DFT results

At the r²SCAN+rVV10 on rescaled r²SCAN geometries level, He trapped at a vacancy of Ti in TiC (space group Fm-3m) (He next to 5 Ti and 14 C, host C displaced off the lattice sites) (remark: not checked against measurements; the lone vacancy reconstructs, with host C displaced off the lattice sites) shows a binding energy of interstitial helium to the vacancy excluding ZPE (positive for attraction) of 3.37 eV and a He–vacancy binding energy (relative to interstitial He, positive for attraction, with r2SCAN ZPE correction) of 3.40 eV.
At the PBEsol on rescaled r²SCAN geometries level, He trapped at a vacancy of Si in CoSi (space group P213) (He next to 7 Co and 6 Si) (remark: not checked against measurements) shows a binding energy of interstitial helium to the vacancy excluding ZPE (positive for attraction) of 3.79 eV and a He–vacancy binding energy (relative to interstitial He, positive for attraction, with r2SCAN ZPE correction) of 3.80 eV.